Simulation summary

Compound; Symmetry; System; Method; Remark; Result
BeCdGe2P4; I-4; (001) surface, ending in half a plane of CdGe over 2 P, from the bulk band edges; HSE06 hybrid DFT; -; ionisation energy 4.72 eV
WC-type MoN; P-6m2; dilute S solute; r2SCAN meta-GGA; it replaces N; "enthalpy of dissolution per solute atom at saturation 1.97 eV; volume change 9.1 Å³ per solute atom"
RbY(SeO3)Cl2; P-1, #2; (010) facet, O termination above Cl, from the bulk band edges; HSE06 hybrid DFT; -; ionisation energy 7.78 eV
BiRuSe; P21/c, #14; Cl substitutional on Se (Cl_Se); HSE06 hybrid DFT; further charges may be stable; "charge-state transition level (0/+) referenced to the VBM 0.82 eV; charge-state transition level (0/+) under the CBM 0.13 eV"
indium(III) selenide; Imm2, orthorhombic; Dy substitutional on In, in the growth that favours it most; r2SCAN+rVV10 with HSE06 band edges; -; formation energy (EF = Eg/2) 1.49 eV
ScNi2Si2; I4/mmm; neutral Sc vacancy, Sc-rich; r2SCAN meta-GGA; -; E_form 4.28 eV
Ge3O4; P42/mbc, #135; vacant O site (Va_O), site 8g at 0.33 0.83 0.25; DD-RSH-CAM; further charges may be stable; "charge-state transition level (2−/−) referenced to the VBM 2.68 eV; charge-state transition level (2−/−) under the CBM 1.19 eV"
Sr2TaN3; Cmc21, #36; La substitutional on Sr (La_Sr), in the growth that favours it most; r2SCAN with HSE06 band edges; further charges may be stable; formation energy (EF = Eg/2) -0.68 eV
monoclinic Ga2O3; -; Zn-C pair (Zn_Ga–C_O); HSE06 hybrid DFT; -; "metastable charge-state transition level (0/+) referenced to the VBM 2.53 eV; metastable charge-state transition level (0/+) under the CBM 1.65 eV"
gamma-Si3N4; Fd-3m, #227; vacant N site (Va_N); r2SCAN with HSE06 band edges; -; "zero-phonon line for electron capture in charge state +2 3.37 eV; reorganization energy for electron capture by the q = +2 defect 1.05 eV; mean phonon energy Eph for capture of an electron by the +2 charge state 77 meV; HR factor S, lower limit (e⁻ capture, charge state +2) 13.6; classical activation energy for non-radiative electron capture by a centre of charge +2 1.29 eV; peak photon energy emitted if electron capture by the +2 charge state is radiative 2.32 eV"
monoclinic ZrO2; P21/c; Al on Zr's site next to Si on Zr's site; HSE06 hybrid DFT; shallow levels aren't counted; q_min (most negative stable charge) -1 e
Pb0.5Sn0.5O; P4/nmm, #129; configurationally random alloy; r2SCAN+rVV10; -; ΔHf -1.36 eV per atom
TiW3; Fm-3m, #225; dilute limit of Sn doping; r2SCAN meta-GGA; it replaces W; "enthalpy of dissolution per solute atom at saturation 1.55 eV; volume change 4.7 Å³ per solute atom"
Ta3Zn2N; P4132; (111) surface, ending in Zn over Ta3N; r2SCAN meta-GGA; -; workfunction 3.99 eV
α-Mg2V2O7; P21/c, #14; vacant vanadium site (Va_V), site 4e at 0.36 0.74 0.03; HSE06 hybrid DFT; -; "charge-state transition level (−/0) referenced to the VBM 3.24 eV; charge-state transition level (−/0) under the CBM 1.54 eV; charge-state transition level (3−/−) referenced to the VBM 4.17 eV; charge-state transition level (3−/−) under the CBM 0.62 eV; charge-state transition level (5−/3−) referenced to the VBM 4.77 eV; charge-state transition level (5−/3−) under the CBM 0.01 eV"
Cu2MgGeSe4; I-42m; (101) surface, ending in half a plane of Mg over Se; r2SCAN meta-GGA; -; displacement of surface magnesium atoms away from the middle of the slab -1.68 angstrom
A15 V3Co; -; vacancy-mediated vanadium self-diffusion, path: the easiest; r2SCAN on a learned potential's paths; -; barrier height for migration 0.22 eV
Sr2AuN; Cmcm, #63; dilute limit of Cu doping; r2SCAN meta-GGA; it replaces Au; "enthalpy of dissolution per solute atom at saturation 0.94 eV; volume change -0.6 Å³ per solute atom"
MoTe2; P63/mmc, #194; -; r2SCAN+rVV10; -; "E_exf 22.8 meV/Å²; exfoliation energy 83 meV/atom; monolayer ionization energy 5.08 eV; 1L electron affinity 3.91 eV"
K2Ni(H2P2O7)2·2H2O; P-1, #2; (100) facet, H (out of HO) termination above O (out of HO) and K; r2SCAN+U; -; sphere-integrated magnetisation of the outermost nickel atoms 1.74 μ_B
Zr3GaO; Cmcm, #63; (130) facet, Ga termination above Zr; r2SCAN meta-GGA; -; workfunction 3.76 eV
SrGeO3; P-1, #2; C substitutional on O (C_O), site 2i at 0.31 0.63 0.67; r2SCAN with HSE06 band edges; further charges may be stable; "charge-state transition level (2−/−) referenced to the VBM 3.71 eV; charge-state transition level (2−/−) under the CBM 1.53 eV"
Cu4SnP10; R3m, #160; Cu_i diffusion, ion charge: 1, path: the easiest; r2SCAN on a learned potential's paths; -; barrier height for migration 0.88 eV
wolframite-type GaTaO4; P2/c, #13; electron trapped by its own lattice distortion; r2SCAN meta-GGA; -; "polaron self-trapping energy 0.27 eV; energy level below the conduction band minimum 1.30 eV; energy cost of the lattice distortion 1.03 eV; hopping barrier 0.11 eV"